Calculated properties

With r2SCAN-D4//ωB97X-D3(BJ), we obtain for the homogeneous gas-phase reaction of the Ta(N(CH3)2)5 precursor with Si2H6 (silylated product Ta(N(CH3)2)4(SiH3), byproduct SiH3N(CH3)2) (remark: not checked against measurements) a 298 K reaction enthalpy of 21.9 kJ/mol. With r2SCAN+rVV10, we obtain for polar orthorhombic (Pca21) ZrO2 with Mg on 6.25% of the cation sites and Nb on 12.5% of the cation sites (stress-free, one quasi-random Zr26Nb4Mg2O64 cell) a mean atomic charge of Nb from Bader analysis of 2.87 e, a mean atomic charge of Zr from Bader analysis of 2.69 e, a mean atomic charge of Mg from Bader analysis of 1.78 e and a mean atomic charge of O from Bader analysis of -1.33 e. Calculations on the solute Sn on the (111) surface of Ir (Fm-3m) (unreconstructed, with the B step (close-packed, with a triangular microfacet), on the vicinal (332) surface with terraces 12.5 Å wide, one Sn per 8.1 Å of step, relative to Sn in place of a top-layer Ir atom in the terrace's middle) with RPBE on rescaled PBEsol geometries (remark: not checked against measurements) yield a site energy for substitution of a step-edge Ir atom of -0.76 eV, a site energy of the solute embedded in the lower terrace in place of a top-layer iridium atom at the step foot of 1.21 eV, an energy of the adatom site at the step, with the extra Ir atom at its bulk chemical potential of -0.71 eV and an E_site (solute adatom on the terrace, μ_Ir = E_bulk per atom) of -0.20 eV. With r2SCAN+rVV10, we obtain for a Ti interstitial in CdTe (cadmium telluride) a Q_Bader(Ti), q = +3 of 1.41 e, a Q_Bader(Ti), q = +2 of 1.26 e and a Q_Bader(Ti), q = +1 of 1.00 e. Calculations on Sb_i migration in HfSiO4 (hafnium silicate) (I41/amd) (path: the lowest for long-range travel along one line, charge -1) with hybrid DFT (HSE06) (remark: a rival form or path lies close; not checked against measurements) yield a minimum eigenvalue of ΔPij = Pij(saddle) − ⟨Pij(ground state)⟩, averaged over orientations, P being the elastic dipole tensor (positive for expansion) of -10.7 eV, an intermediate principal component of the activation elastic dipole, saddle point minus orientation-averaged ground state (positive if it expands the crystal) of 0.7 eV and a maximum eigenvalue of the elastic dipole difference P_saddle − ⟨Pgs⟩, with ⟨ ⟩ the average over orientations (positive = expansive) of 7.9 eV. Calculations on substitutional Ru on the Si site in 4H-silicon carbide (P63mc) (4H, hexagonal Si site, charge state +1, 1 unpaired electron) with DFT-PBEsol (remark: rough, as its electronic state depends on the k-points) yield a ruthenium–carbon distance for the 3 closest carbon neighbors of 1.95 angstrom and a d(Ru–C) for the 4th nearest C atom of 1.97 angstrom. Calculations on the reaction N2H4* → NH2NH* + H* on Ru(10-15) precovered with 2.4 Me-amd per nm² (1.69 nm² cell, Me-amd: N,N'-dimethylacetamidinate) with harmonic transition-state theory on optB88-vdW//rev-vdW-DF2 (remark: the same calculation in rev-vdW-DF2 missed its lab check on clean surfaces' barriers; the barrier may be too high, as the path starts above the reactants' lowest state) yield a log10 of the forward rate constant in s⁻¹ at 200 °C of 6.2, a log10 of the forward rate constant in s⁻¹ at 300 °C of 7.4, a log10 of the forward rate constant in s⁻¹ at 400 °C of 8.4 and a log10 kb (s⁻¹ per site, unit coverages) at 300 °C of 5.4. Calculations on a lone P atom on free-standing monolayer h-BN with one B vacancy whose 3 bordering atoms are exchanged for O (at the saddle point for passage through the sheet) with HSE06-D3(BJ) on r2SCAN+rVV10 geometries (remark: bonds of the sheet break open) yield a total spin magnetic moment of 1 Bohr magnetons and a theoretical Γ-point band gap (71-atom sheet supercell) of 2.33 eV. With r2SCAN molecular dynamics, we obtain for one impact of a neutral 25 eV F atom on Si(100)-(2×1), with one Br on each dimer atom (incident along the normal, on a line that passes 0.93 Å from Br 2.1 Å above the top and 0.70 Å from Si at the top, slab at 0 K, depths below the host's highest atom, negative above it) (remark: one trajectory, not a mean) a projectile depth in the 26.1 fs snapshot of -2.07 angstrom, a projectile depth in the 30.4 fs snapshot of -1.74 angstrom, a projectile depth in the 44.7 fs snapshot of -0.61 angstrom, a projectile depth in the 68.4 fs snapshot of -0.39 angstrom, a projectile depth in the 160 fs snapshot of -1.13 angstrom and a projectile depth in the 363.5 fs snapshot of -0.94 angstrom. Calculations on a surface Cu atom (bonded to 8 Cu, and to C of the adsorbate; 0.1 Å above the adsorbate-free surface's top heavy atom; one of 4 alike) beside intact adsorbed Mo(CO)6 on bare Cu(100) (coverage 0.99 per nm²) with r2SCAN ΔSCF on r2SCAN+rVV10 geometries (remark: its lab check passed, but had no case like this; at best metastable, as a reacted form is lower) yield a Cu 2p3/2 core-level binding energy relative to EF (calibrated against one experimental peak) of 933.11 eV, a Cu 2p3/2 binding energy shift relative to the substrate peak of 0.30 eV, a Cu 2p3/2 BE shift from the substrate line (initial-state part only) of 0.35 eV and a screening component of the substrate-referenced copper 2p3/2 binding-energy shift of -0.05 eV. Calculations on the band of the symmetric Si-C stretch of CH3 bonded to Si (one mode per cell) at the reacting site after the step O-H* + SiMe3(NMe2) → O-SiMe3* + HNMe2 on hydroxyl-terminated α-Al2O3(0001) (15.3 μ-OH/nm²) (in-plane cell area of 1.4 nm²) with DFT-PBEsol (remark: not checked against measurements; the product may have lower forms) yield an integrated IR absorption intensity per cell, polarised along the surface normal of 0.9 km/mol. Calculations on a single Mo adatom at a B step (with a triangular microfacet) of Ti(0001) with r2SCAN+rVV10 (remark: this method missed its lab check on barriers; the adatom is metastable, as it's lower once it enters or rearranges the surface; it may sink or react before it hops) yield a ledge diffusion barrier, hopping at the foot of the step of 0.369 eV, an E_hop for descent over the step (from the upper edge) of 1.188 eV and an Eex for descent of the step (from the upper edge) of 0.026 eV. Calculations on an ordered monolayer of the alcohol C10H5F17O (R-OH → RO* + H*, R = 1H,1H,2H,2H-perfluorodecyl, H* on a surface anion) on (001) face of bare monoclinic ZrO2 (molecular coverage 1.86 nm⁻², 1 per periodic cell) with rev-vdW-DF2 (remark: not checked against measurements; the surface may rebuild to a lower form; the reference surface relaxed to a lower form) yield a grafting energy per molecule from the vapour onto the ungrafted surface (favourable when negative) of -2.82 eV and a grafting energy per unit area from the vapour onto the ungrafted surface (negative = favourable) of -5.3 eV/nm². With harmonic transition-state theory on optB88-vdW//rev-vdW-DF2, we obtain for the reaction HCHO* → HCO* + H* on Mo(110) precovered with 1.7 C6H6 per nm² (1.75 nm² cell) (remark: the same calculation in rev-vdW-DF2 missed its lab check on clean surfaces' barriers; any barrier to entering the layer is left out) a common logarithm of the reaction probability per surface collision from the gas phase at 300 °C, layer blocking not included of 0.0. With transition-state theory on RPBE//r2SCAN+rVV10, we obtain for the reaction Zn-O-H* + Sn(NMe2)4 → Zn-O-Sn(NMe2)3* + HNMe2 (next cycle's ligand exchange; following O-H* + ZnMe2 → O-ZnMe* + CH4 and then O-ZnMe* + H2O → O-Zn(OH)* + CH4; the grafted Zn is bonded to one O and one OH of the surface) on α-cristobalite SiO2(101) with a single-silanol density of 4.9 nm⁻² (in-plane supercell area of 1.63 nm²) (remark: r2SCAN+rVV10 missed its lab check on barriers; the barrier may be largely the molecule's release from another site) a base-10 logarithm of the forward reaction rate constant (s⁻¹) from the adsorbed complex at 100 °C of 11.6, a base-10 logarithm of the forward reaction rate constant (s⁻¹) from the adsorbed complex at 200 °C of 11.8, a base-10 logarithm of the forward reaction rate constant (s⁻¹) from the adsorbed complex at 300 °C of 11.9 and a base-10 logarithm of the forward reaction rate constant (s⁻¹) from the adsorbed complex at 400 °C of 12.0. With hybrid DFT (HSE06), we obtain for Se on O's site in alpha-MoO3 (Pnma) (on the 4c site with 1 Mo neighbours at a mean 1.67 Å, with the pure elements as reservoirs) (remark: a lower state may be missing; not checked against measurements) an E_form at the VBM (q = 0) of 3.53 eV.